Calculated properties

intermetallic La4ScZn5 (P4/mmm, #123) was studied in r2SCAN, where its reflectance trough wavelength equals 630 nm and its reflectivity at the bottom of the spectral dip equals 59 %.

intermetallic Sr2Au2Zn (C2/m, #12) was studied in r2SCAN, where its reflectance trough wavelength equals 510 nm and its reflectivity at the bottom of the spectral dip equals 53 %.

Within r2SCAN, intermetallic CaPtAl2 (R3m, #160) is found to have a reflectance trough wavelength of 680 nm and a reflectivity at the bottom of the spectral dip of 55 %.

intermetallic CaAuZn (Imm2, #44) was studied in r2SCAN, where its reflectance trough wavelength equals 610 nm and its reflectivity at the bottom of the spectral dip equals 60 %.

Within r2SCAN, La2Cu3Zn (Fmmm) is found to have a reflectance trough wavelength of 430 nm and a reflectivity at the bottom of the spectral dip of 42 %.

NbSe3 (niobium triselenide) (Cmcm, #63) was studied in r2SCAN+rVV10, where its reflectance trough wavelength equals 500 nm and its reflectivity at the bottom of the spectral dip equals 31 %.

MgTi2Pd9 (P4/mmm) was studied in r2SCAN, where its reflectance trough wavelength equals 510 nm and its reflectivity at the bottom of the spectral dip equals 59 %.

Within r2SCAN, Ti2Zn2C (titanium zinc carbide) (R-3m, #166) is found to have a reflectance trough wavelength of 440 nm and a reflectivity at the bottom of the spectral dip of 52 %.

TiPdGe (titanium palladium germanide) (P-62m, #189) was studied in r2SCAN, where its reflectance trough wavelength equals 610 nm and its reflectivity at the bottom of the spectral dip equals 48 %.

Ta4NbRu5 (P4/mmm) was studied in r2SCAN, where its reflectance trough wavelength equals 660 nm and its reflectivity at the bottom of the spectral dip equals 51 %.

Within r2SCAN, V2Co3Si (P63/mmc) is found to have a reflectance trough wavelength of 700 nm and a reflectivity at the bottom of the spectral dip of 55 %.

intermetallic ScPtAu2 (I4/mmm, #139) was studied in r2SCAN, where its reflectance trough wavelength equals 460 nm and its reflectivity at the bottom of the spectral dip equals 49 %.

Within r2SCAN, intermetallic Sc4Cu3Zn (Pmmm, #47) is found to have a reflectance trough wavelength of 480 nm and a reflectivity at the bottom of the spectral dip of 34 %.

Within r2SCAN, intermetallic Hf2PdZn3 (Fmmm, #69) is found to have a reflectance trough wavelength of 740 nm and a reflectivity at the bottom of the spectral dip of 54 %.

intermetallic Mg4AgGa2 (Cmmm, #65) was studied in r2SCAN, where its reflectance trough wavelength equals 700 nm and its reflectivity at the bottom of the spectral dip equals 67 %.

Within r2SCAN, Ba3Pt2Ag3 (Cmcm) is found to have a reflectance trough wavelength of 550 nm and a reflectivity at the bottom of the spectral dip of 38 %.

Within r2SCAN, intermetallic Sc4Ir5In (P4/mmm, #123) is found to have a reflectance trough wavelength of 410 nm and a reflectivity at the bottom of the spectral dip of 31 %.

Nb4GaGeC2 (P-6m2) was studied in r2SCAN, where its reflectance trough wavelength equals 520 nm and its reflectivity at the bottom of the spectral dip equals 46 %.

Sr2Pd5Sb2 (strontium palladium antimonide) (P4/mmm, #123) was studied in r2SCAN, where its reflectance trough wavelength equals 690 nm and its reflectivity at the bottom of the spectral dip equals 37 %.

Within r2SCAN, intermetallic Zr3RuCu2 (P4/mmm, #123) is found to have a reflectance trough wavelength of 390 nm and a reflectivity at the bottom of the spectral dip of 39 %.

Ti3Pt4Zn2 (C2/m) was studied in r2SCAN, where its reflectance trough wavelength equals 420 nm and its reflectivity at the bottom of the spectral dip equals 44 %.

Zr4SiTe5 (C2/m, #12) was studied in r2SCAN+rVV10, where its reflectance trough wavelength equals 430 nm and its reflectivity at the bottom of the spectral dip equals 33 %.

Within r2SCAN, intermetallic MoNiIr (Imm2, #44) is found to have a reflectance trough wavelength of 480 nm and a reflectivity at the bottom of the spectral dip of 62 %.

SrScHfPt2 (I-4m2) was studied in r2SCAN, where its reflectance trough wavelength equals 630 nm and its reflectivity at the bottom of the spectral dip equals 42 %.